DFT results

[hybrid DFT (HSE06)] V_O–N complex near the a-SiO2/a-InGaZnO4 interface, in the amorphous InGaZnO4, 1.3 Å away from interface 1 (remark: one site in one model; a metastable level; this method missed its lab check): transition level above valence band of amorphous InGaZnO4 (+1/0) = 1.27 eV